| crystal | symmetry | system | method | remark | theoretical Eg [eV] | measured |
|---|---|---|---|---|---|---|
| tetragonal YSi2 | - | +3.6% equibiaxial strain in (001), other strain components zero | HSE | - | 0.00 | unstrained YSi2 (phase not stated): band gap 0 eV (metallic, no gap) |
| RbHSe | P21/m | - | PBE0 | - | 4.30 | - |
| 15R-ZnS | - | - | GGA-PBEsol | - | 2.15 | ZnS (sphalerite, F-43m): band gap 3.6 eV |
| CdGaInO4 | R3m | - | r²SCANh | - | 1.98 | - |
| MnGeSe4 | C2/m | - | HSE | - | 0.00 | - |
| Y2CoCuO6 | R-3 | - | M06-SX | doubtful | 2.07 | - |
| PdCo2Fe5 | I-4m2 | +1.5% equibiaxial strain in (001), other strain components zero | GGA-PBEsol | - | 0.00 | - |
| Ni2CoFe | I4/mmm | - | PBEsol+SOC | - | 0.00 | - |
| ScBN2 | C2/m | +2% uniaxial strain along [100] | rev-vdW-DF2 | - | 0.00 | - |
| CsCN | Cc | P = 0.5 GPa | DD-r²SCANH | - | 9.23 | - |
| TiZrSe4 | P2/m | -1% (001) biaxial strain | HSE06+D3(BJ) | - | 0.00 | - |
| HfNb2Ba3O9 | P-3m1 | - | r²SCAN | - | 0.00 | - |
| MoTi2Ge6 | C222 | -0.5% (001) biaxial strain | HSE | - | 0.00 | - |
| VMn | Imma | - | SCAN | - | 0.00 | - |
| C5H3Br2N | Fmm2 | - | evGW@r²SCAN | - | 6.67 | - |
| Pb4STe3 | R-3m | +1.5% (0001) biaxial strain | SCAN | - | 0.61 | - |
| TeAsI | Cm | Pm order with 50% unlike pairs | HSE06+D3 | - | 1.45 | - |
| Pd2Ti | I4/mmm | P = 20 GPa | WC | - | 0.00 | - |
| Cd2RbCsSbAs | Amm2 | - | HISS | - | 0.69 | - |
| NaInBiH | P63mc | - | GGA-PBEsol | - | 0.21 | - |
| CaSrNaKI6 | R3 | - | CAM-B3LYP | - | 7.63 | - |
| NbLuO4 | I41/amd | - | HSE | - | 5.65 | - |
| Ir3FeNb4 | I4/mmm | - | r²SCAN | - | 0.00 | - |
| ZnCu2SiS4 | Pc | -1.5% [100] uniaxial strain, lateral dimensions fixed | revPBE0 | - | 3.96 | unstrained ZnCu2SiS4 (wurtz-stannite, Pmn21): band gap 2.97 eV (300 K, indirect) |